r²SCAN predicts that a Ga atom (bonded to 4 O; 3.93 Å from the defect) at an O vacancy holding one H (charge +1; as H on metal; the missing O was bonded to 1 In and 2 Ga; nearest metals Ga at 1.6 Å, In at 2.2 Å, Ga at 2.8 Å, In at 3.4 Å and Ga at 3.6 Å) in amorphous ternary oxide containing indium and gallium in a mole ratio of 1 to 1 (remark: not checked against measurements; a learned potential made the glass; includes a lasting rearrangement of the glass; without the cell's charged background, about 0.2 eV higher per unit of positive charge; with the core hole its sign may differ) has an initial-state Ga 1s binding-energy shift (relative to its element's mean in the defect-free film) of 0.20 eV and an initial-state Ga 1s binding-energy shift (relative to the same atom without the defect) of 0.20 eV.

collision-limit rate theory on CCSD(T)//ωB97X-D3(BJ) gives the gas-phase ligand exchange WH3Cl3 + BH3 → WH4Cl2 + BH2Cl (remark: not checked against measurements; no saddle was found, and the real rate may be far lower; the path was sought to a higher form of the product, so it may be slower) a log10 of an upper bound on the rate constant in cm³ molecule⁻¹ s⁻¹ (100 °C, high-pressure limit) of -9.6, a log10 of an upper bound on the rate constant in cm³ molecule⁻¹ s⁻¹ (200 °C, high-pressure limit) of -9.4, a log10 of an upper bound on the rate constant in cm³ molecule⁻¹ s⁻¹ (300 °C, high-pressure limit) of -9.3 and a log10 of an upper bound on the rate constant in cm³ molecule⁻¹ s⁻¹ (400 °C, high-pressure limit) of -9.2.

ωB97X-D3(BJ) gives the gas-phase protolysis RhH(CO)4 + CH3C(O)OH → Rh(CH3C(O)O)(CO)4 + H2 a Rh-H distance (reacting bond in the first reactant) of 1.58 Å, a Rh-H Mayer bond order (reacting bond in the first reactant) of 0.78, a Hirshfeld charge on the Rh in the first reactant of 0.16 e, a H-O distance (reacting bond in the second reactant) of 0.97 Å and a H-O Mayer bond order (reacting bond in the second reactant) of 0.95.

B2GP-PLYP-D3(BJ)//ωB97X-D3(BJ) gives the gas-phase dissociative ionization e⁻ + CrO2(OH)(OtBu) → CrO2(OtBu)⁺ + OH + 2 e⁻ (remark: not checked against measurements) a thermochemical threshold energy at 0 K of 12.53 eV.

RPBE on rescaled r2SCAN geometries gives a free-standing 0.94 nm diameter [100] nanowire of RhSi [Pnma] (28 atoms per repeat, as Rh14Si14) (remark: partly reconstructed from the ideal cut) a density of states at the Fermi level of 0.461 states/(eV atom).

r2SCAN+rVV10 predicts that a single Mn adatom on monolayer MoTe2 (remark: this method missed its lab check on metal adatoms) has an adsorption energy from the free atom (negative if bound) of -0.873 eV.

PBEsol ΔSCF on HSE06 geometries predicts that an Al atom (bonded to 4 O at 1.81 to 1.93 Å and 1 N at 1.84 Å; bonded to the added N; 3.4 Å into the amorphous Al2O3 from the interface) at an O vacancy with added N (charge 0; spin moment 1 μB; 5.2 Å into the amorphous Al2O3 from the interface) in a stack of amorphous InGa₃Zn₂O₈ with an amorphous Al₂O₃ overlayer (remark: atoms' shifts narrowly missed their lab check; one small model of the interface; includes a wider rearrangement of the stack; the frozen core made Al's shifts 12% off in test molecules) has an initial-state part of the Al 2p shift (relative to the mean line inside the amorphous Al2O3 without the defect) of -0.44 eV and a final-state (screening) part of the Al 2p shift (relative to the mean line inside the amorphous Al2O3 without the defect) of -0.18 eV.

HSE gives Fe on Ga's site next to Mg on Ga's site in wurtzite GaN [P63mc] (charge 0, spin 2, about Cs symmetry, nucleus: Ga with 4 N at 1.93 to 1.96 Å, 3.2 Å from the atom with the most spin, mean of 2 alike) (remark: the isotropic part lacks core polarization) an isotropic ⁶⁹Ga hyperfine coupling a of 18.8 MHz and an axial ⁶⁹Ga hyperfine coupling b (A∥ = a + 2b) of 2.04 MHz.

r²SCAN predicts that a near-interface O vacancy in a-SiO₂/β-Ga₂O₃(-201) (site 1.7 Å inside β-Ga₂O₃, measured from interface 1, coordinated by 3 Ga) (remark: one site in one model; a metastable level in HSE06; the same calculation in HSE06 missed its lab check) has a transition level above valence band of β-Ga2O3 (+1/0) of 1.98 eV.

optB86b-vdW on r2SCAN geometries predicts that the Zn interstitial (Znᵢ) in MoC (molybdenum monocarbide) [P-6m2, hexagonal] (remark: not checked against measurements) has a solution energy (against bulk Zn) of 6.64 eV.

r2SCAN+rVV10 gives the reaction GeCl3* + H* → GeCl2* + HCl(g) (elimination from an adsorbed fragment; the group's Cl leaves with the other site's H) at two bonded surface atoms (Si-GeCl3 and Si-H) on otherwise H-covered Si(110) (1.25 nm² cell) a change in the cell's outward dipole (after the step, with any gaseous product gone, from the surface before the step) of 0.08 e Å.

HSE06 on r2SCAN geometries predicts that TiO2 [I41/amd] (anatase structure, in shear on (010) along [100], other stresses relaxed) (remark: the same calculation in r2SCAN missed its lab check; in r2SCAN an instability sets in before the peak) has an ideal shear strength (estimated at r2SCAN's peak strain) of 21.2 GPa.

GGA-PBEsol predicts that Be/Sn co-doped rocksalt AlN with 4.17% Be and 4.17% Sn on the cation sites (fully relaxed, single Al₄₄Be₂Sn₂N₄₈ SQS) (remark: not checked against measurements) has a lattice constant a of 4.071 Å.

HSE06 ΔSCF on r2SCAN+rVV10 geometries predicts that a Hf atom (in Cl3H5HfN3Ti; bonded to 3 N, and to 3 N of the surface) of the adsorbed product of the step Hf-N-H* + TiCl4 → Hf-N-TiCl3* + HCl (earlier: HfCl4 binds at N-H and loses Cl as HCl, then NH3 replaces the grafted group's Cl with NH2, releasing HCl (three times)) on β-Si₃N₄ (0001) facet functionalized with NH₂ at 6.0/nm² and NH at 6.0/nm² (surface coverage 0.67 nm⁻²) (remark: not checked against measurements; the product may have lower forms; less sure for a transition metal in a compound) has a core-level Hf 4f7/2 binding-energy shift (relative to Hf bonded to 4 Cl in gaseous HfCl4) of -4.76 eV.

PBEsol on r2SCAN geometries predicts that Pt on C's site in W2C [P-31m] (the lowest of the inequivalent sites, rich limits set by the pure elements or spontaneous vacancies, ignoring other compounds) (remark: not checked against measurements) has a solution energy (W-rich, Pt from bulk Pt) of 4.77 eV and a solution energy (C-rich, Pt from bulk Pt) of 4.98 eV.

r²SCAN gives the Se vacancy at the perfect screw dislocation in ZnSe [F-43m] (Burgers vector 1/2⟨110⟩, line along ⟨110⟩, lowest core structure found, one defect per 16.0 Å of line) a distance of its best site from the core's centre (charge +2) of 4.0 Å and an excess Voronoi volume of its best site in the clean core (charge +2) of -2.4 %.

r²SCAN predicts that a Ga atom (bonded to 6 O; 3.02 Å from the defect) at interstitial H (charge +1; as a hydroxyl; nearest metals Ga at 2.3 Å, Ga at 2.4 Å, Ga at 2.7 Å, Ga at 3.0 Å and Ga at 3.0 Å) in amorphous In-Ga-Zn oxide (In:Ga:Zn = 1:4:1) (remark: not checked against measurements; a learned potential made the glass; without the cell's charged background, about 0.2 eV higher per unit of positive charge; with the core hole its sign may differ) has an initial-state Ga 1s binding-energy shift (relative to its element's mean in the defect-free film) of 0.27 eV and an initial-state Ga 1s binding-energy shift (relative to the same atom without the defect) of 0.32 eV.

HSE predicts that I on S's site in 3R-MoS2 [R3m] (on the 3a site with 3 Mo neighbours at a mean 2.40 Å) (remark: a charge may not be stable; this method missed its lab check) has a transition level above valence band (0/-1) of 1.23 eV and a transition level below conduction band (0/-1) of 0.07 eV.

RPBE on r2SCAN geometries gives substitutional Na on the Ti site in amorphous Ti₄₇N₃₃O₂₀ (averaged over sites) (remark: not checked against measurements; a learned potential made the glass; sites were chosen for an easy hop of the host's atom) a binding energy to a neighbouring Ti vacancy (positive if they attract) of -0.20 eV, a barrier to hop into a neighbouring Ti vacancy of 0.24 eV and an activation energy of the vacancy hop relative to Ti's own (barrier difference less binding) of -0.47 eV.

PBEsol ΔSCF on r2SCAN+rVV10 geometries predicts that a C atom (bonded to 2 H, N and C; C-N 1.48 Å, C-C 1.52 Å) of intact adsorbed Hf(NEtMe)4 on bare bixbyite In2O3(111) (coverage 0.56 per nm²) (remark: not checked against measurements) has a core-level C 1s binding-energy shift (relative to C bonded to 2 H, N and C in gaseous Hf(NEtMe)4) of 0.27 eV.

r²SCAN predicts that the C_Si defect near the polar-face SiO₂/4H-SiC interface (4H-SiC(000-1) C-face/SiO₂, interface no. 2, 1.4 Å on the semiconductor side) (remark: one site in one model; includes a wider rearrangement of the stack; the same calculation in HSE06 missed its lab check) has a transition level above valence band of 4H-SiC (+2/0) of 0.19 eV.

LAK on r2SCAN geometries predicts that an O atom (bonded to 4 In at 2.13 to 2.27 Å) in amorphous ternary oxide containing indium and gallium in a mole ratio of 2 to 1 (non-defective cell, melt-quench realization 7) (remark: such values missed their lab check; a learned potential made the glass) has a quadrupole coupling C_Q of ¹⁷O of -1.50 MHz.

r2SCAN+rVV10//rev-vdW-DF2 predicts that the reaction Ir(acac)3(g) + 18 HCOOH(g) → Ir(s) + 33 CO(g) + 39/2 H2(g) + 9 H2O(g) (acac: acetylacetonate) (remark: this method missed its lab check, putting depositions too far uphill) has an electronic reaction energy of 41.44 eV, a reaction free energy with each gas at 1 bar (200 °C) of 6.52 eV, a reaction free energy with each gas at 1 bar (300 °C) of 0.49 eV and a reaction free energy with each gas at 1 bar (400 °C) of -5.55 eV.

rev-vdW-DF2 gives the reaction Ru(EtCp)(dmpd)* → Ru(EtCp)* + dmpd* on Ru(10-15) precovered with 11.8 H per nm² (1.69 nm² cell, dmpd: 2,4-dimethylpentadienyl) (remark: this method missed its lab check on clean surfaces' barriers; the clean surface was searched harder than the layer) an energy of the transition state less that on the clean surface, both relative to the gas of 1.56 eV.